| Compound | Symmetry | Case | Functional | e²qQ/h for ⁶⁹Ga [MHz] | Voronoi spin population of the atom [electrons] |
|---|---|---|---|---|---|
| wurtzite GaN | P63mc | vacancy of Ga next to interstitial H, charge 0, spin 1, about Cs symmetry, nucleus: Ga with 4 N at 1.93 to 1.95 Å, 1.93 Å from the atom with the most spin, mean of 2 alike, the higher in isotropic coupling's size of 2 such | r2SCAN on HSE06 geometries | 10.6 | -0.006 |
| beta-Ga<sub>2</sub>O<sub>3</sub> | C2/m | substitutional Na impurity at the Ga site (NaGa), charge -1, spin 1/2, on the Ga site with 6 O at a mean 2.00 Å, about C1 symmetry, nucleus: Ga with 6 O at 1.94 to 2.07 Å, 4.45 Å from the atom with the most spin | DD-PBE0 on HSE06 geometries | 12.3 | 0.001 |
| InGaZnO4 | P2/m | Li on Zn's site next to interstitial H, Ga and Zn ordered in rows, charge +1, spin 1/2, about C1 symmetry, nucleus: Ga with 5 O at 1.85 to 2.11 Å, 1.97 Å from the atom with the most spin | r2SCAN on HSE06 geometries | 18.8 | -0.009 |